First-principles data

reconstructed a-Al2O3 surface with F, one impact of a neutral 25 eV Ar atom, impinging along the normal, aimed 0.1 Å from the highest Al, with the line 0.84 Å from an F atom 1.3 Å over the top and 0.10 Å from an Al atom in the top level, surface at 0 K, depths below the host's highest atom (above it negative)
functional: r²SCAN molecular dynamics
remark: one trajectory, not a mean; a learned potential made the glass
PE gain (t = 1.2 fs): -0.02 eV
PE gain (t = 7.1 fs): 0.12 eV
PE gain (t = 13 fs): 1.56 eV
PE gain (t = 20.4 fs): 6.69 eV
PE gain (t = 29.5 fs): 2.93 eV
PE gain (t = 41.2 fs): 8.17 eV

clean Mo(100) + 5.1 N/nm², recoil ejection of Mo from the surface, one trajectory following a 7.589 eV push of Mo directly away from the surface along its normal, 9 Mo-Mo and 2 Mo-N bonds holding it, 0.44 Å beneath the uppermost atom, 0.79 nm² cell at 0 K
functional: r²SCAN molecular dynamics
PE gain (t = 188.15 fs): 6.76 eV
PE gain (t = 261.13 fs): 6.93 eV

bare Si0.5Ge0.5(100), with buckled dimers (p(2×2)), one impact of a neutral 35 eV Ar atom, incident along the normal, on a line that passes 0.80 Å from Ge at the top and 1.81 Å from Ge 1.5 Å below the top, slab at 0 K, depths below the host's highest atom, negative above it
functional: r²SCAN molecular dynamics
remark: one trajectory, not a mean
PE gain (t = 224.9 fs): 19.61 eV
PE gain (t = 434.9 fs): 15.67 eV

α-cristobalite SiO2(101) with 4.9 single silanols per nm² after addition of 2.5 HCl per nm², recoil ejection of H3O from the surface, H3O with no covalent bonds to the surface and its O 0.99 Å below the highest atom, kicked as a whole along the outward normal with 1.678 eV, 1.63 nm² cell, 0 K, single trajectory
functional: r²SCAN molecular dynamics
remark: may be off, as the trajectory didn't conserve energy well
PE gain (t = 119.89 fs): 0.94 eV
PE gain (t = 146.65 fs): 1.04 eV
PE gain (t = 179.56 fs): 1.13 eV
PE gain (t = 223.36 fs): 1.28 eV

fluorinated monoclinic HfO2(-111), with 18.3 F per nm², one impact of a neutral 25 eV Kr atom, incident along the normal, on a line that passes 1.14 Å from F 1.0 Å above the top and 1.30 Å from Hf 0.5 Å below the top, slab at 0 K, depths below the host's highest atom, negative above it
functional: r²SCAN molecular dynamics
remark: the total energy wasn't well conserved; one trajectory, not a mean
PE gain (t = 1.3 fs): -0.02 eV
PE gain (t = 9.8 fs): 0.10 eV
PE gain (t = 18.4 fs): 1.15 eV
PE gain (t = 27.1 fs): 4.00 eV
PE gain (t = 38.7 fs): 7.35 eV
PE gain (t = 52.8 fs): 11.30 eV

dimerized Si(100) (2×1) with a single H chemisorbed on every dimer atom, one impact of a neutral 50 eV Ar atom, perpendicular incidence, path 0.35 Å from H lying 1.4 Å above the top and 0.28 Å from Si lying at the top itself, slab temperature 0 K, depths referenced to the highest host atom, positive downward
functional: r²SCAN molecular dynamics
remark: one trajectory, not a mean
PE gain (t = 352.8 fs): 17.74 eV
PE gain (t = 436.4 fs): 19.18 eV

clean TiN(100) surface, one impact of a neutral 15 eV Ar atom, impinging along the normal, 0.1 Å from the highest Ti atom, its line 0.10 Å from an Ti 0.2 Å down and 0.10 Å from an N 2.2 Å down, 0 K slab, depth counted downward from the host's highest atom, negative above it
functional: r²SCAN molecular dynamics
remark: one trajectory, not a mean
PE gain (t = 1.3 fs): -0.02 eV
PE gain (t = 8.9 fs): -0.05 eV
PE gain (t = 16.6 fs): -0.03 eV
PE gain (t = 24.2 fs): 0.63 eV
PE gain (t = 32.7 fs): 7.18 eV
PE gain (t = 36.7 fs): 9.86 eV